Simulation summary

HISS predicts that a (110)-oriented surface of CdHgS<sub>2</sub> in #122 (6.2 Å slab) has an ionization energy of 6.58 eV.

sX-LDA gives a (010)-oriented surface of HPbOI in #62 (6.3 Å slab) an ionization energy of 5.99 eV.

rev-vdW-DF2 gives a 2D slab of tetragonal H<sub>4</sub>NBr (N = 2 layers) an ionization energy of 7.27 eV.

vdW-DF2 gives a 2D slab of WMoS<sub>2</sub>Se<sub>2</sub> in #10 (N = 2 layers) an ionization energy of 4.96 eV.